Computed values

Q: What does PBE0-D3(BJ) on r²SCAN+rVV10 geometries give for the reaction Si-O + HBr → Si-Br + H-O of one molecule with one Si-O bond in F-doped silicon oxide (SiOF) with 7 at.% F (amorphous Si36F8O68 model) (one bond chosen as representative, 1.62 Å long, coordination 4 O at the attacked Si and 2 Si at the leaving O, angle at that O 142°) (remark: the same calculation in r2SCAN+rVV10 missed its lab check on reaction energies; the glass is a bond-switching model)?
A: The net reaction energy E_rxn (reference: molecule in vacuum and empty glass matrix, negative values favorable) is 1.21 eV.

Task: estimate the r²SCAN+rVV10 result for a cluster of 4 Al atoms on a MoTe2 monolayer (lowest-energy 3D or upright configuration).
Answer: shortest Al-Al distance in the cluster 2.55 angstrom, d_min to surface Te 2.91 angstrom, Bader charge transfer from the cluster to the support (positive when the cluster loses electrons) 0.99 e, μ_spin(cluster), Hirshfeld 1.2 Bohr magnetons and E_adh (vs. isolated cluster at its as-adsorbed geometry, positive if bound) 1.93 eV

Task: estimate the rev-vdW-DF2 result for the band of the C-C stretch of CH3 bonded to C (mixed with the rock of CH3 bonded to C; symmetric N-C stretch of CH bonded to two C and N; the highest in wavenumber of 3 such; one mode per cell) at the reacting site after the step SiH3(NiPr2) → SiH3* + NiPr2* on clean Mo(110) (cell area 1.1 nm²) (remark: not checked against measurements; the product may have lower forms).
Answer: IIR per cell (E ⊥ surface) 0.7 km/mol

Task: estimate the RPBE on r²SCAN geometries result for Os impurity in RhSi (space group Pnma, orthorhombic) (chemical-potential range limited by precipitation of the pure elements or by vacancies forming spontaneously, without other compounds as competing phases) (remark: not checked against measurements).
Answer: activation energy for interstitial diffusion at equilibrium under Rh-rich conditions, referenced to the most stable site 3.84 eV and activation energy for interstitial diffusion at equilibrium under Si-rich conditions, referenced to the most stable site 5.43 eV

Task: estimate the HSE06 on r²SCAN geometries result for an In atom (bonded to 5 O; to 6 O without the defect; 2.23 Å from the defect) at an O vacancy (charge +2; the missing O was bonded to 2 In and 2 Zn; nearest metals Zn at 1.7 Å, In at 2.2 Å, In at 2.3 Å, Zn at 2.9 Å and Zn at 3.2 Å) in amorphous In-Zn oxide (In:Zn = 1:2) (remark: such values missed their lab check, which had only other elements; a learned potential made the glass).
Answer: C_Q(¹¹⁵In) 231 MHz

Q: What does r²SCAN+rVV10//rev-vdW-DF2 give for SiF3 adsorbed on Rh(100) (remark: the same calculation in rev-vdW-DF2 missed its lab check)?
A: The ΔEf (vs. HF(g), SiH4(g), H2(g)) is -5.48 eV.

Task: estimate the harmonic transition-state theory on optB88-vdW//rev-vdW-DF2 result for decomposition of adsorbed CHCHCHCC to adsorbed C2H2 and adsorbed CHCC on Hf/N-terminated HfN(100) (remark: the same calculation in rev-vdW-DF2 missed its lab check on barriers).
Answer: log10 of the forward rate constant in s⁻¹ at 200 °C 1.2, log10 of the forward rate constant in s⁻¹ at 300 °C 3.2, log10 of the forward rate constant in s⁻¹ at 400 °C 4.6 and log10 of the backward rate constant in site⁻¹ s⁻¹ at 300 °C and unit coverages 9.1

Task: estimate the r2SCAN result for interstitial N in InAl3P4 (space group P-43m) (an ordered alloy).
Answer: nearest-neighbor N-P distance (charge state +2) 1.66 angstrom, nearest-neighbor N-P distance (charge state +1) 1.75 angstrom, nearest-neighbor N-P distance (charge state 0) 1.67 angstrom and nearest-neighbor N-P distance (charge state -1) 1.72 angstrom

Q: What does harmonic transition-state theory on r²SCAN+rVV10//rev-vdW-DF2 give for the reaction AlH3* + NiCl2* → AlH3Cl* + NiCl* on the Al-terminated Ni2Al3(10-11) surface (remark: the same calculation in rev-vdW-DF2 missed its lab check on barriers)?
A: The 200 °C forward rate constant per site at unit coverages, log10(k/s⁻¹) is 5.8, the 300 °C forward rate constant per site at unit coverages, log10(k/s⁻¹) is 7.1, the 400 °C forward rate constant per site at unit coverages, log10(k/s⁻¹) is 8.0 and the log10 of the backward rate constant in site⁻¹ s⁻¹ at 300 °C and unit coverages is 7.0.

Q: What does r²SCAN molecular dynamics give for one impact of a neutral 50 eV Ar atom on chlorinated monoclinic HfO2(-111), with 2.3 terminal Cl and 6.9 bridging Cl per nm² (incident along the normal, aimed at a point 0.1 Å from the middle of the widest gap between the top atoms, on a line that passes 0.14 Å from O 0.6 Å below the top and 1.89 Å from Hf 0.1 Å below the top, slab at 0 K, at the moment of the greatest force on the projectile) (remark: the slab is thin for this impact; one trajectory, not a mean)?
A: The projectile depth coordinate measured from the host's highest atom (positive into the solid) is -0.55 angstrom.

Q: What does rev-vdW-DF2 give for a 3-layer stack of WSi2N4 in AbBcBbA CaAbAaC AbBcBbA stacking (bottom-up stacking notation, uppercase anions) (remark: not checked against measurements; this method probably binds layers somewhat too strongly)?
A: The binding energy per pair of adjacent layers is 23.54 meV/Å².

Task: estimate the LAK with a full core hole on r²SCAN geometries result for an O atom (of a hydroxyl; neighbours In at 2.23 Å (which has 6 O), In at 2.26 Å (5 O), In at 2.40 Å (6 O); H at 0.984 Å; 0.98 Å from the defect) at interstitial H (charge +1; as a hydroxyl; nearest metals Ga at 2.5 Å, In at 2.6 Å, In at 2.6 Å, In at 2.8 Å and Zn at 3.2 Å) in amorphous oxide with a metal composition of In:Ga:Zn = 2:3:1 (remark: such values missed their lab check; a learned potential made the glass; includes a lasting rearrangement of the glass).
Answer: O K-edge absorption onset shift relative to the same atom without the defect 2.62 eV and ΔE_centroid (O K-edge XAS, relative to the same atom without the defect) 0.58 eV

Task: estimate the r²SCAN+rVV10 result for the reaction O-AlEt2* + H2O → O-AlEt(OH)* + C2H6 (co-reactant's ligand exchange; following O-H* + AlEt3 → O-AlEt2* + C2H6; the grafted Al is bonded to two O of the surface) on hydroxylated monoclinic ZrO2(-111), with 4.5 bridging OH per nm² (1.33 nm² cell).
Answer: ΔZPE‡ relative to the adsorbed pre-reaction complex -0.07 eV, ΔZPE‡ relative to the separated reactants 0.01 eV and ΔE_ZPE for reactant adsorption before reaction 0.08 eV

Q: What does HSE06 give for V_O near the m-ZrO2(001)/a-SiO2 interface (0.2 Å into the monoclinic ZrO2 from interface 1, total charge 0, reaction: the O vacancy + H2 → 2 H on its cations) (remark: one path at one site in one model; not checked against measurements)?
A: The IS energy referenced to the separated reactants, neutral site and gas-phase H2 is 0.01 eV, the transition-state energy, ETS, with the bare neutral site and H2 in the gas phase as the energy zero is 0.71 eV and the energy of the reaction-path end point relative to the neutral site and H2 at infinite separation is -0.95 eV.

Q: What does HSE06 on r²SCAN geometries give for an O atom (bonded to 4 In; 3.72 Å from the defect) at interstitial H (charge +1; as a hydroxyl; nearest metals In at 2.4 Å, In at 2.6 Å, Ga at 2.8 Å, In at 2.8 Å and In at 3.0 Å) in amorphous In-Ga oxide (In:Ga = 3:1) (remark: such values missed their lab check; a learned potential made the glass; includes a lasting rearrangement of the glass; the sign means little, as η is near 1)?
A: The ¹⁷O C_Q is 1.90 MHz.

Task: estimate the rev-vdW-DF2 result for the reaction MoH2Cp2* → MoH2(cyclo[CCHCHCHCH])(Cp)* + H* on Si-terminated tetragonal MoSi2(112) precovered with 3.0 (Cp) per nm² (surface cell area 1.65 nm²) (remark: this method missed its lab check on clean surfaces' barriers; the search may have missed a lower arrangement of the layer; it binds differently on the clean surface).
Answer: coverage-induced shift of the transition-state energy from its clean-surface value, both relative to the gas phase 0.40 eV

Task: estimate the HSE06 result for oxygen vacancy near the interface of (110)-oriented GaAs with HfO2 (GaAs side of interface 1 (upper (110) face, against HfO2), 0.0 Å deep, coordinated by 1 Ga + 1 Hf) (remark: one site in one model; this method missed its lab check).
Answer: spacing of the (q/q−1) and (q+1/q) charge transition levels, U_eff = ε(q/q−1) − ε(q+1/q), at q = +1 -0.17 eV, spacing of the (q/q−1) and (q+1/q) charge transition levels, U_eff = ε(q/q−1) − ε(q+1/q), at q = 0 1.37 eV and spacing of the (q/q−1) and (q+1/q) charge transition levels, U_eff = ε(q/q−1) − ε(q+1/q), at q = -1 -0.01 eV

Task: estimate the HISS result for substitutional F on the O site in amorphous In-Ga-O (In:Ga = 1:5) (O site, originally CN = 3 with r(O–Ga) = 1.85, 1.85, 1.89 Å) (remark: a learned potential made the glass; not checked against measurements; one site in one model; includes a lasting rearrangement of the glass).
Answer: Fermi level, counted upwards from the conduction band minimum, at which the ion takes two electrons and parts into a neutral O vacancy and a distant ion (charge +1) 0.06 eV

Task: estimate the HISS result for the (O_i–O_i) defect complex in beta-Si3N4 (net magnetization 0 μB (q = -2), 1 μB (q = -3), metastable geometry for q = -2) (remark: a lower electronic state was found; one charge is never the lowest (negative U); the pair isn't bound at some charges; such barriers missed their lab check, and real ones can be far lower).
Answer: classical barrier to electron trapping by the defect in charge state -2, from configuration-coordinate curves 0.23 eV

Q: What does r²SCAN on HSE06 geometries give for the Y_C defect in C (space group Fd-3m, cubic) (charge +2, spin 3/2, about C3v symmetry, nucleus: C with 4 C at 1.52 to 1.54 Å, 3.57 Å from the atom with the most spin, mean of 6 alike) (remark: the ground state is unsure)?
A: The N↑ − N↓ in the atom's Voronoi cell is 0.018 electrons.

Q: What does r2SCAN give for the N_B defect in zinc-blende BN (M_tot = 1 μ_B at q = +1, M_tot = 0 μ_B at q = 0) (remark: such energies were too low in their lab check)?
A: The vertical emission energy for recombination of a conduction band electron with the defect in charge state +1 is 1.76 eV, the optical ionization energy (vertical) for electron detrapping from charge 0 is 3.58 eV, the vertical photoluminescence energy for hole capture at charge 0 is 1.41 eV and the vertical optical transition energy for hole ionization at q = +1 is 3.24 eV.

Q: What does r²SCAN+rVV10 give for the reaction Sn-O-H* + SiH3(NiPr2) → Sn-O-SiH3* + HNiPr2 (next cycle's ligand exchange; following O-H* + SnCl4 → O-SnCl3* + HCl and then O-SnCl3* + H2O → O-SnCl2(OH)* + HCl and then O-SnCl2(OH)* + H2O → O-SnCl(OH)2* + HCl and then O-SnCl(OH)2* + H2O → O-Sn(OH)3* + HCl; the grafted Sn is bonded to one O and one OH of the surface) on (101) surface of α-cristobalite SiO2 with 4.9 Q³ silanols per nm² (1.63 nm² supercell) (remark: not checked against measurements; other bonds change too; the starting surface has a lower form)?
A: The ΔE_rxn (separated reactants → separated products) is -1.18 eV, the energy of reaction with all products still adsorbed, relative to the isolated reactants is -2.05 eV and the desorption energy E_des of the gaseous product is 0.87 eV.

Q: What does HSE06 on r²SCAN geometries give for an O atom (bonded to 2 Ga and 1 Zn; 3.18 Å from the defect) at an O vacancy (charge 0; the missing O was bonded to 1 Ga and 2 Zn; nearest metals Ga at 1.5 Å, Zn at 1.7 Å, Zn at 2.2 Å, Zn at 3.1 Å and Zn at 3.2 Å) in amorphous oxide with a metal composition of In:Ga:Zn = 1:1:4 (remark: such values missed their lab check; a learned potential made the glass)?
A: The ¹⁷O C_Q is 3.42 MHz.

Task: estimate the rev-vdW-DF2//r²SCAN+rVV10 result for the reaction Si-H* + InMe2(dmp) → Si-InMe(dmp)* + CH4 (ligand exchange on a hydrogen-ended surface; dmp = 3-dimethylaminopropyl) on Si(100)-(2×1):H (one H per dimer atom) (1.18 nm² supercell) (remark: not checked against measurements; includes a rearrangement after desorption).
Answer: effective barrier with desorption included (largest climb from any state to a later one along the reaction path) 1.18 eV

Q: What does r2SCAN give for an In atom (bonded to 5 O and 1 H; to 5 O without the defect; 2.03 Å from the defect) at interstitial H (charge -1; as H on metal; nearest metals Zn at 1.6 Å, In at 2.0 Å, Zn at 2.4 Å, Zn at 2.6 Å and Zn at 3.2 Å) in amorphous oxide with a metal composition of In:Ga:Zn = 5:1:6 (remark: such values missed their lab check, which had only other elements; a learned potential made the glass; usually not the lowest form at this charge; includes a lasting rearrangement of the glass)?
A: The C_Q(¹¹⁵In) is 254 MHz and the quadrupolar asymmetry is 0.10.

Task: estimate the HSE06 (relaxed in HSE06) result for self-trapped holes (a peroxide at charge +2) in amorphous In-Ga-Zn oxide (In:Ga:Zn = 5:1:3) (on atoms up to a few Å from an O site at the VB top, whose original bonds measured 1.89 Å to Zn and 2.07, 2.24 and 2.24 Å to In) (remark: a learned potential made the glass; not checked against measurements, and a related check on crystals missed; one site in one model; the glass itself moved as HSE06 relaxed it).
Answer: effective correlation energy U_eff -0.22 eV

Task: estimate the PBEsol (partly with r²SCAN force constants) + T-matrix result for the Li_In defect in c-In2O3 (In position of site symmetry C2, defect charge -2) (remark: not checked against measurements; the defect's scattering is probably a little low; a charged defect's resonance can depend on the cell's size; the change in the bonds probably reaches beyond the atoms calculated; rough, as an atom is too loosely held to be harmonic).
Answer: lowest resonant phonon-scattering frequency, sharp or broad, from the scattering phase shifts 4.6 THz

Q: What does LAK on r²SCAN geometries give for a Ga atom (bonded to 5 O at 1.85 to 2.26 Å) in amorphous oxide with a metal composition of In:Ga:Zn = 1:4:1 (no defects, quench #3) (remark: such values missed their lab check; a learned potential made the glass)?
A: The ⁷¹Ga quadrupolar coupling constant C_Q is -18.0 MHz.

Task: estimate the r²SCAN-D4//ωB97X-D3(BJ) result for the gas-phase ion-pair formation e⁻ + W(CO)5(SMe2) → W(CO)5⁻ + Me2S⁺ + e⁻ (remark: not checked against measurements).
Answer: Eth (thermochemical, 0 K) 7.62 eV

Task: estimate the r²SCAN + T-matrix result for the Ti_Al defect in w-AlN (q = -1, spin state 2S = 2) (remark: not checked against measurements; the defect's scattering is probably a little low; a charged defect's resonance can depend on the cell's size; leaves out scattering by the defect's spin or reorientation).
Answer: lowest resonant phonon-scattering frequency, sharp or broad, from the scattering phase shifts 3.7 THz

Q: What does HSE06 (partly with r²SCAN force constants) + T-matrix and Boltzmann transport give for Ru on Al's site in zinc-blende AlP (space group F-43m) (charge +1, no free-carrier scattering) (remark: the same calculation in r2SCAN missed its lab check on dopants that give free carriers; the defect's scattering is probably a little low)?
A: The lattice contribution to the thermal conductivity at 300 K with 1 × 10¹⁷ defects per cm³ is 105 W/mK, the κL at 300 K with 1 × 10¹⁸ defects/cm³ is 103 W/mK, the lattice thermal conductivity (LTC) with 1 × 10^19 defects/cm^3 at T = 300 K is 89.1 W/mK, the lattice thermal conductivity at 300 K for a defect concentration of 1 × 10²⁰ cm⁻³ is 49.3 W/mK and the lattice thermal conductivity at 300 K for a defect concentration of 1 × 10²¹ cm⁻³ is 17.0 W/mK.

Q: What does rev-vdW-DF2 give for the reaction CO* → C* + O* on Si-terminated Mo3Si(110) precovered with 3.0 CO per nm² (1.35 nm² cell) (remark: this method missed its lab check on clean surfaces' barriers; any barrier to entering the layer is left out)?
A: The transition-state energy referenced to the vapor-phase reactant is 0.19 eV.